DFT results

At the LAK on r²SCAN geometries level, an O atom (bonded to 1 In and 2 Ga; 2.76 Å from the defect) at an O vacancy holding one H (charge +1; as H on metal; the missing O was bonded to 1 In, 1 Ga and 2 Zn; nearest metals Ga at 1.9 Å, Zn at 2.3 Å, Zn at 2.4 Å, In at 2.5 Å and Zn at 3.2 Å) in amorphous InGaZnO4 (remark: such values missed their lab check; a learned potential made the glass) shows a ¹⁷O quadrupolar coupling constant C_Q of 5.75 MHz.
According to DFT-r2SCAN, an O atom (bonded to 1 In, 1 Ga and 1 Zn at 1.84 to 2.10 Å) in amorphous In-Ga-Zn-O (In:Ga:Zn = 2:1:1) (non-defective cell, melt-quench realization 2) (remark: such values missed their lab check; a learned potential made the glass) has a ¹⁷O quadrupolar coupling constant C_Q of 4.63 MHz and an asymmetry ηQ of the quadrupole coupling tensor of 0.65.
According to DFT-r2SCAN, an O atom (bonded to 4 Ga; 2.74 Å from the defect) at an O vacancy holding two H (charge +2; as one H on metal and a hydroxyl; the missing O was bonded to 3 Ga; nearest metals Ga at 1.8 Å, Ga at 1.9 Å, Ga at 2.2 Å, Ga at 2.8 Å and Ga at 2.9 Å) in amorphous Ga2O3 (remark: such values missed their lab check; a learned potential made the glass) has a ¹⁷O quadrupolar coupling constant C_Q of 3.63 MHz and an asymmetry ηQ of the quadrupole coupling tensor of 0.15.
At the DFT-r2SCAN level, an O atom (bonded to 3 In; 3.33 Å from the defect) at interstitial H (charge -1; as a hydroxyl; nearest metals Zn at 2.6 Å, In at 2.7 Å, In at 2.7 Å, Zn at 2.9 Å and In at 2.9 Å) in amorphous In-Ga-Zn oxide (In:Ga:Zn = 2:1:2) (remark: such values missed their lab check; a learned potential made the glass; it may ionize in a larger cell; metals trap two of the electrons, and in HSE06 such forms are almost never as stable as charge +1) shows a ¹⁷O quadrupolar coupling constant C_Q of 3.60 MHz and an asymmetry ηQ of the quadrupole coupling tensor of 0.85.
At the LAK on r²SCAN geometries level, an O atom (bonded to 3 In and 1 Zn at 2.05 to 2.42 Å) in amorphous In-Zn oxide (In:Zn = 1:1) (defect-free, quenched sample 3) (remark: such values missed their lab check; a learned potential made the glass) shows a ¹⁷O quadrupolar coupling constant C_Q of 3.69 MHz.
At the DFT-r2SCAN level, an O atom (bonded to 4 In at 2.13 to 2.38 Å) in amorphous In-Ga-Zn-O (In:Ga:Zn = 10:1:1) (non-defective cell, melt-quench realization 4) (remark: such values missed their lab check; a learned potential made the glass; the sign means little, as η is near 1) shows a ¹⁷O quadrupolar coupling constant C_Q of -2.92 MHz and an asymmetry ηQ of the quadrupole coupling tensor of 0.97.
At the HSE06 on r²SCAN geometries level, an O atom (bonded to 3 In and 1 Zn; 3.12 Å from the defect) at an O vacancy holding one H (charge -1; as H on metal; the missing O was bonded to 3 In; nearest metals In at 1.8 Å, In at 1.9 Å, In at 2.1 Å, Ga at 3.5 Å and In at 3.7 Å) in amorphous In-Ga-Zn-O (In:Ga:Zn = 3:1:1) (remark: such values missed their lab check; a learned potential made the glass; it may ionize in a larger cell; metals trap two of the electrons, and in HSE06 such forms are almost never as stable as charge +1) shows a ¹⁷O quadrupolar coupling constant C_Q of -1.21 MHz.
According to DFT-r2SCAN, an O atom (bonded to 3 In and 1 Zn; 3.11 Å from the defect) at an O vacancy (charge +2; the missing O was bonded to 2 In, 1 Ga and 1 Zn; nearest metals Ga at 2.0 Å, In at 2.1 Å, In at 2.5 Å, Zn at 2.6 Å and Zn at 3.2 Å) in amorphous In-Ga-Zn oxide (In:Ga:Zn = 4:2:3) (remark: such values missed their lab check; a learned potential made the glass) has a ¹⁷O quadrupolar coupling constant C_Q of -1.71 MHz and an asymmetry ηQ of the quadrupole coupling tensor of 0.53.
At the HSE06 on r²SCAN geometries level, an O atom (bonded to 1 In and 2 Ga; 2.44 Å from the defect) at an O vacancy holding one H (charge +1; as H on metal; the missing O was bonded to 3 In and 1 Ga; nearest metals In at 2.1 Å, Ga at 2.1 Å, In at 2.4 Å, In at 2.6 Å and In at 3.3 Å) in amorphous In-Ga-O with In:Ga = 2:1 (remark: such values missed their lab check; a learned potential made the glass) shows a ¹⁷O quadrupolar coupling constant C_Q of 5.30 MHz.
According to DFT-r2SCAN, an O atom (bonded to 2 Ga and 1 Zn; 3.22 Å from the defect) at an O vacancy holding two H (charge +2; as one H on metal and a hydroxyl; the missing O was bonded to 1 Ga and 3 Zn; nearest metals Zn at 1.8 Å, Zn at 1.9 Å, Zn at 2.1 Å, Ga at 2.4 Å and In at 3.4 Å) in amorphous In-Ga-Zn oxide (In:Ga:Zn = 1:2:1) (remark: such values missed their lab check; a learned potential made the glass) has a ¹⁷O quadrupolar coupling constant C_Q of 5.02 MHz and an asymmetry ηQ of the quadrupole coupling tensor of 0.72.
According to HSE06 on r²SCAN geometries, an O atom (bonded to 1 In and 2 Ga; 3.94 Å from the defect) at an O vacancy (charge 0; the missing O was bonded to 2 In, 1 Ga and 1 Zn; nearest metals In at 1.8 Å, In at 1.9 Å, Ga at 2.2 Å, Zn at 2.5 Å and Ga at 3.6 Å) in amorphous In-Ga-Zn oxide (In:Ga:Zn = 1:3:2) (remark: such values missed their lab check; a learned potential made the glass) has a ¹⁷O quadrupolar coupling constant C_Q of 5.66 MHz.
At the HSE06 on r²SCAN geometries level, an O atom (bonded to 1 In and 2 Zn; 3.47 Å from the defect) at interstitial H (charge +1; as a hydroxyl; nearest metals Zn at 2.4 Å, Zn at 2.4 Å, Zn at 2.5 Å, Zn at 2.7 Å and Zn at 2.8 Å) in amorphous In-Ga-Zn-O (In:Ga:Zn = 1:1:4) (remark: such values missed their lab check; a learned potential made the glass) shows a ¹⁷O quadrupolar coupling constant C_Q of 4.05 MHz.